First-principles data

Crystal  Symmetry  Functional  Result  experimental value
ZrY2O5  Pnma  r2SCAN meta-GGA  highest mode slope 3.3 cm-1/GPa; highest mode Gruneisen parameter 0.94; least Gruneisen parameter of modes from 50 cm-1 0.4; bulk modulus 185 GPa  -
Zr4Pd2N  Fd-3m  r2SCAN meta-GGA  highest mode slope 4.6 cm-1/GPa; highest mode Gruneisen parameter 1.61; least Gruneisen parameter of modes from 50 cm-1 -0.5; bulk modulus 164 GPa  -
CeSc3(BO3)4  R32  r2SCAN+U  highest mode slope 5.3 cm-1/GPa; highest mode Gruneisen parameter 0.63; least Gruneisen parameter of modes from 50 cm-1 -1.9; bulk modulus 154 GPa  -
AgFeV2O7  P-1  r2SCAN+U  highest mode slope 2.2 cm-1/GPa; highest mode Gruneisen parameter 0.20; bulk modulus 87 GPa  -
YAl3N4  Cm  r2SCAN meta-GGA  highest mode slope 4.5 cm-1/GPa; highest mode Gruneisen parameter 1.01; least Gruneisen parameter of modes from 50 cm-1 -0.9; bulk modulus 168 GPa  -
MnCeGe  P4/nmm  r2SCAN meta-GGA  highest mode slope 4.2 cm-1/GPa; highest mode Gruneisen parameter 1.17; least Gruneisen parameter of modes from 50 cm-1 0.6; bulk modulus 63 GPa  -
SrSi6  Cmcm  r2SCAN meta-GGA  highest mode slope 7.7 cm-1/GPa; highest mode Gruneisen parameter 1.41; least Gruneisen parameter of modes from 50 cm-1 -0.04; bulk modulus 80 GPa  -
In3S4  Fd-3m  r2SCAN meta-GGA  highest mode slope 11.3 cm-1/GPa; highest mode Gruneisen parameter 2.46; least Gruneisen parameter of modes from 50 cm-1 -0.9; bulk modulus 64 GPa  -
Mo3BaSe3  P63/m  r2SCAN meta-GGA  highest mode slope 1.8 cm-1/GPa; highest mode Gruneisen parameter 0.35; least Gruneisen parameter of modes from 50 cm-1 0.35; bulk modulus 56 GPa  -
CdCuDy  P-62m  r2SCAN meta-GGA  highest mode slope 4.7 cm-1/GPa; highest mode Gruneisen parameter 2.07; least Gruneisen parameter of modes from 50 cm-1 1.3; bulk modulus 80 GPa  -
Mn2ZnS4  Fd-3m  r2SCAN meta-GGA  highest mode slope 7.4 cm-1/GPa; highest mode Gruneisen parameter 1.66; least Gruneisen parameter of modes from 50 cm-1 -0.7; bulk modulus 83 GPa  -
NiNbB  Cmcm  r2SCAN meta-GGA  highest mode slope 4.6 cm-1/GPa; highest mode Gruneisen parameter 1.47; least Gruneisen parameter of modes from 50 cm-1 1.21; bulk modulus 253 GPa  -
WTa3  P4/mmm  r2SCAN meta-GGA  highest mode slope 1.5 cm-1/GPa; highest mode Gruneisen parameter 1.82; least Gruneisen parameter of modes from 50 cm-1 1.1; bulk modulus 227 GPa  -
gadolinium iridate  Fd-3m  r2SCAN meta-GGA  highest mode slope 5.4 cm-1/GPa; highest mode Gruneisen parameter 1.77; least Gruneisen parameter of modes from 50 cm-1 0.65; bulk modulus 215 GPa  -
pyrite-type manganese ditelluride  Pa-3  r2SCAN+rVV10  highest mode slope -0.1 cm-1/GPa; highest mode Gruneisen parameter -0.04; least Gruneisen parameter of modes from 50 cm-1 -0.5; bulk modulus 44 GPa  bulk modulus = 32.4 GPa (pyrite)
BiGa8As7  F-43m  r2SCAN meta-GGA  highest mode slope 4.8 cm-1/GPa; highest mode Gruneisen parameter 1.26; least Gruneisen parameter of modes from 50 cm-1 -1.1; bulk modulus 67 GPa  -
chalcopyrite SnMgSb2  -  r2SCAN+rVV10  highest mode slope 9.7 cm-1/GPa; highest mode Gruneisen parameter 1.58; least Gruneisen parameter of modes from 50 cm-1 -1.0; bulk modulus 42 GPa  -
In3AgP2Se2  P-4m2  r2SCAN+rVV10  highest mode slope 6.0 cm-1/GPa; highest mode Gruneisen parameter 1.13; least Gruneisen parameter of modes from 50 cm-1 -1.1; bulk modulus 62 GPa  -
InBi  P4/nmm  r2SCAN+rVV10  highest mode slope 1.0 cm-1/GPa; highest mode Gruneisen parameter 0.30; least Gruneisen parameter of modes from 50 cm-1 0.3; bulk modulus 34 GPa  -
inverse weberite MnFeF5·2H2O  -  r2SCAN+U  highest mode slope -10.2 cm-1/GPa; highest mode Gruneisen parameter -0.15; least Gruneisen parameter of modes from 50 cm-1 -2.6; bulk modulus 54 GPa  -
NaClO4·2H2O  P-1  r2SCAN+rVV10  highest mode slope 8.7 cm-1/GPa; highest mode Gruneisen parameter 0.04; bulk modulus 18 GPa  -
Sb2Se  P-3m1  r2SCAN+rVV10  highest mode slope -0.3 cm-1/GPa; highest mode Gruneisen parameter -0.04; least Gruneisen parameter of modes from 50 cm-1 -0.3; bulk modulus 31 GPa  -
Ti3InN  Pm-3m  r2SCAN meta-GGA  highest mode slope 7.1 cm-1/GPa; highest mode Gruneisen parameter 1.87; least Gruneisen parameter of modes from 50 cm-1 0.36; bulk modulus 153 GPa  -
3R-silver indium oxide  -  r2SCAN meta-GGA  highest mode slope 6.6 cm-1/GPa; highest mode Gruneisen parameter 1.33; least Gruneisen parameter of modes from 50 cm-1 -0.7; bulk modulus 122 GPa  -